The reaction [C4H9S]* + MoO2Cl2 → Cl* + [C4H9S]MoO2Cl at a full inhibitor layer of butanethiol (bound by BuSH → C4H9S* + ½ H2; 5.7 per nm²) on (0001)-oriented Ru with a (2×2) superstructure of hcp-bound O (one O per four surface Ru atoms) (cell footprint 1.76 nm², gas pressure set to 10 Pa) was studied in transition-state theory on r2SCAN+rVV10 (remark: not checked against measurements; from a constrained structure, not a true saddle; the top may be a constrained point on the way into the layer; with estimated vibrations), where its Arrhenius activation energy of the reaction from the adsorbed state (400 °C) equals 2.11 eV, its log10 of the prefactor of the reaction from the adsorbed state in s⁻¹ (400 °C) equals 12.8, its log10 of the rate constant of the reaction from the adsorbed state in s⁻¹ (400 °C) equals -2.9, its log10 of the reverse rate constant in s⁻¹ (400 °C) equals 6.5 and its log10 of the reaction probability per collision (400 °C) equals -15.9.
Within transition-state theory on optB88-vdW//r2SCAN+rVV10, the reaction C4H7O2* + H2 → nPrCOOH + H* at a full inhibitor layer of butanoic acid (bound by nPrCOOH + OH* → C4H7O2* + H2O; 3.4 per nm²) on amorphous SiO2 with 4.1×10¹⁴ OH/cm² (cell footprint 1.45 nm², gas pressure set to 10 Pa) (remark: r2SCAN+rVV10 missed its lab check on layers' densities and losses; a lower path may exist; one patch of a glass that a learned potential made; the saddle covers only part of the step; the slab has a lower form) is found to have a Arrhenius activation energy of the reaction from the adsorbed state (250 °C) of 1.62 eV, a log10 of the rate constant of the reaction from the adsorbed state in s⁻¹ (250 °C) of -5.9, a log10 of the reverse rate constant in s⁻¹ (250 °C) of 4.4 and a log10 of the reaction probability per collision (250 °C) of -17.9.
The reaction Mo(CO)6 → Mo(CO)5* + CO* at a full inhibitor layer of (dimethylamino)dimethyl(octyl)silane (bound by SiMe2(nOct)(NMe2) → SiC12H28N* + ½ H2; 1.1 per nm²) on clean TiN(100) (cell footprint 1.78 nm², gas pressure set to 10 Pa) was studied in transition-state theory on optB88-vdW//r2SCAN+rVV10 (remark: not checked against measurements; from a constrained structure, not a true saddle; with estimated vibrations), where its Arrhenius activation energy of the reaction from the adsorbed state (250 °C) equals 0.28 eV, its log10 of the rate constant of the reaction from the adsorbed state in s⁻¹ (250 °C) equals 10.4 and its log10 of the forward rate per site in s⁻¹, ignoring the reverse reaction (250 °C) equals 4.1.
The reaction O-H* + HfCp(NMe2)3 → O-Hf(C5H5)(NMe2)2* + HNMe2 (HfCp(NMe2)3 = (cyclopentadienyl)tris(dimethylamido)hafnium) at a full inhibitor layer of 1-hexyne (bound by BuCCH + OH* → C6H9* + H2O; 5.0 per nm²) on amorphous HfO2 with 6.7 OH per nm² (1.19 nm² cell, gas at 10 Pa) was studied in transition-state theory on HSE06-D3(BJ)//r2SCAN+rVV10 (remark: not checked against measurements; from a constrained structure, not a true saddle; one patch of a glass that a learned potential made; with estimated vibrations), where its Arrhenius activation energy of the reaction from the adsorbed state (250 °C) equals 8.03 eV, its log10 of the rate constant of the reaction from the adsorbed state in s⁻¹ (250 °C) equals -69.3 and its log10 of the reaction probability per collision (250 °C) equals -81.6.